formula, system, theory, remark, core-level Ru 3d5/2 binding-energy shift (relative to the substrate's own line) [eV]
clean RuAl(110) slab, "surface Ru atom (bonded to 6 Al and 4 Ru, and to N of the adsorbate; 0.2 Å above the adsorbate-free surface's top heavy atom) beside reacted SiH(NMe2)3 (split into C6H18N3Si (on Ru) and H (on Ru)), surface concentration Γ = 1.00 nm⁻²", PBEsol ΔSCF on r²SCAN+rVV10 geometries, "its lab check passed, but had no case like this; other products may be lower", 0.23